Within DFT-PBEsol, WV$_{3}$O$_{8}$ (P2/m) is found to have a lattice constant a of 4.632 Å, a lattice constant b of 2.830 Å, a lattice constant c of 9.241 Å, a density of 6.371 g/cm³, a mean distance to the nearest neighbour of 1.908 Å and a β of the conventional cell of 90.73 °.
Within DFT-PBEsol, CsRbAgBi (Ama2) (remark: doubtful) is found to have a mean electronic relative permittivity of 7.887 and a long-wavelength refractive index (mean over directions) of 2.808.